* the reaction Hf(N(CH3)2)(NH3)(Cp)* → Hf(N(CH3)2)(NH2)(Cp)* + H* on Hf/N-terminated HfN(100): rev-vdW-DF2 (remark: this method puts whole depositions too far uphill) reaction energy (each species adsorbed separately) -1.83 eV
* reaction Ti(N(CH3)2)2Cl* → Ti(N(CH3)2)2* + Cl* on Si/Ti-terminated C54-TiSi2(131) (axes a < b < c): RPBE//rev-vdW-DF2 (remark: this method puts whole depositions too far uphill) reaction energy (each species adsorbed separately) -0.01 eV
* the reaction Ir(CH2CH)* → Ir* + CH2CH* on Ir(100): optB88-vdW//rev-vdW-DF2 (remark: this method puts whole depositions too far uphill) reaction energy (each species adsorbed separately) -0.15 eV
* HCOOH(a) → CHOH(a) + O(a) on Ru(0001) precovered with 1.3 hexafluoroacetylacetonato ligands/nm², 1.59 nm² cell, hfac: hexafluoroacetylacetonate: optB88-vdW//rev-vdW-DF2 (remark: not checked against measurements; an adsorbed state may be short-lived) reaction energy (each species adsorbed separately) -0.46 eV
* the reaction CH2CHNH2* → CHCHNH2* + H* on Co/Si-terminated CoSi2(110): RPBE//rev-vdW-DF2 (remark: not checked against measurements) reaction energy (each species adsorbed separately) 0.19 eV
* amorphous Si₂N₂O surface with 1.7 NH₂/nm², 3.4 OH/nm² and 3.4 NH/nm², etch step (*O)Si(OH)3 + H2O(g) → *OH + Si(OH)4(g) (H2O breaking the last Si-O back bond, with a neighbouring group of the surface as the proton's relay; once the site has reacted with 2 H2O), four-coordinate Si site, Si-O = 1.62/1.62/1.63/1.63 Å in the initial state, 1.62 Å bond dissociates, 1.18 nm² periodic cell: r²SCAN+rVV10 (remark: not checked against measurements; its edge-sharing tetrahedra may be unusually reactive; one patch of a glass that a learned potential made; one site of one small amorphous model; the surface is metastable, as it has a lower form) reaction energy (from the separated reactants to the separated products) 1.00 eV, reaction energy (from the separated reactants to the adsorbed products, before desorption) -0.23 eV, desorption energy of the gaseous product 1.23 eV
* Si₃H₈* + F* -> SiH₃SiH₂SiH₂* + HF* on Si/Ti-terminated Ti₅Si₃ (0001): RPBE//rev-vdW-DF2 (remark: not checked against measurements; the program warned about an electronic state; an adsorbate has partly split) reaction energy (each species adsorbed separately) 1.53 eV
* α-cristobalite SiO2(101) with 4.9 single silanols per nm², reaction O-AlMe(OiPr)* + NH3 → O-AlMe(NH2)* + iPrOH (co-reactant's ligand exchange; following O-H* + AlMe2(OiPr) → O-AlMe(OiPr)* + CH4; the grafted Al is bonded to one O and one OH of the surface), 1.63 nm² cell: r²SCAN+rVV10 (remark: not checked against measurements) reaction energy (from the separated reactants to the separated products, at the best site found) 0.82 eV, reaction energy (from the separated reactants to the adsorbed products, before desorption) -0.25 eV
* LaAlO₃ (amorphous), reaction Al-O + HCl → Al-Cl + H-O of one molecule with one Al-O bond, at one 1.74 Å bond between the attacked Al (bonded to 4 O) and the leaving O (bonded to 2 Al and 1 La, at 114° and 139° to the bond), selected for its low transition state: rev-vdW-DF2 on r²SCAN+rVV10 geometries (remark: the same calculation in r2SCAN+rVV10 missed its lab check on reaction energies; a learned potential made the glass; other bonds change too; the search is unsure in glasses with a metal; the molecule falls apart with no barrier; the attacked bond doesn't fully break) reaction energy (from the free gas and the empty glass, negative if favourable) -0.62 eV
* the reaction Al(CH3)Cl* → AlCl* + CH3* on Al/Cu-terminated θ-CuAl2(101): r²SCAN+rVV10//rev-vdW-DF2 (remark: this method puts whole depositions too far uphill) reaction energy (each species adsorbed separately) -0.01 eV
* bare (110) facet of InP, etch step COF2(g) → COF (on 1 P) + F (on 1 In) (COF2 breaking its C-F bond), 1.47 nm² surface cell: RPBE//r²SCAN+rVV10 (remark: not checked against measurements) reaction energy (from the separated reactants to the product) -0.49 eV
* bare Cu(111), reaction Cl* + H* → HCl (ligand's removal by adsorbed hydrogen; following HCl → Cl* + H*), 0.88 nm² cell: rev-vdW-DF2//r²SCAN+rVV10 (remark: not checked against measurements) reaction energy (to the separated products) 1.23 eV, reaction energy (to the adsorbed products, before desorption) 1.06 eV, desorption energy of the gaseous product 0.17 eV
* Si(100)-(2×1), with one H on each dimer atom, etch step (*Si)2(*SiH)Si(OH) + OH(g) → Si-O-Si, with the radical bridging the two atoms whose bond has parted (OH• breaking the Si-Si back bond), 1.18 nm² cell: r²SCAN+rVV10 (remark: not checked against measurements) reaction energy (from the separated reactants to the product) -2.38 eV
* mono-H-terminated Ge(110), one H per top-layer Ge, etch step (*Ge)GeF3 + F(g) → *Ge• + GeF4(g) (F• breaking the last Ge-Ge back bond; once the site has reacted with 2 HF), 1.36 nm² surface cell: HSE06-D3(BJ)//r²SCAN+rVV10 (remark: not checked against measurements) reaction energy (from the separated reactants to the separated products) -3.16 eV, reaction energy (from the separated reactants to the adsorbed products, before desorption) -3.48 eV, desorption energy of the gaseous product 0.31 eV
* Rh(1,5-cyclooctadiene)* + O* → Rh(cyclo[CH₂CH₂CHCHCH₂CHCHCH])* + OH* on the Rh(100) surface, cod: 1,5-cyclooctadiene: rev-vdW-DF2 (remark: this method puts whole depositions too far uphill) reaction energy (each species adsorbed separately) 0.03 eV
* the reaction Co(CH3CH(CH3)NCHCNCH(CH3)CH3)* → Co* + CH3CH(CH3)NCHCNCH(CH3)CH3* on Co/Si-terminated CoSi(100) precovered with 12.8 Si per nm², 1.56 nm² cell: r²SCAN+rVV10//rev-vdW-DF2 (remark: this method puts whole depositions too far uphill; the surface itself rearranges; the layer rearranges into a higher form than its reference, and a lower one may exist; the slab's lower magnetic state isn't used) reaction energy (each species adsorbed separately) -0.21 eV